Simulation summary

harmonic transition-state theory on optB88-vdW//rev-vdW-DF2 run on the reaction CH3CH(CH3)OH* → CH3C(CH3)OH* + H* on Ru(0001) precovered with 1.3 cod per nm², 1.59 nm² cell, cod: 1,5-cyclooctadiene (remark: the same calculation in rev-vdW-DF2 missed its lab check on clean surfaces' barriers; any barrier to entering the layer is left out; may be too fast, as any rise to the separated fragments isn't counted) finished: log10(reaction probability per collision from the gas) at 300 °C, site blocking by the layer ignored = -4.4
harmonic transition-state theory on rev-vdW-DF2 run on decomposition of surface-bound MoO₂F₂ to surface-bound MoO₂F and F on Mo(110) with 14.3 coadsorbed Al atoms per nm², surface cell area 1.12 nm² (remark: this method missed its lab check on clean surfaces' barriers; may be too fast, as any rise to the separated fragments isn't counted) finished: log10 of the fraction of gas-phase collisions with the surface that lead to reaction at 300 °C = 0.0
harmonic transition-state theory on r²SCAN+rVV10//rev-vdW-DF2 run on H₂O₂* → 2 OH* step on the Ir(111) surface at an EtCp precoverage of 1.9 per nm², surface cell area 1.61 nm² (remark: the same calculation in rev-vdW-DF2 missed its lab check on clean surfaces' barriers; any barrier to entering the layer is left out) finished: log10(reaction probability per collision from the gas) at 300 °C, site blocking by the layer ignored = 0.0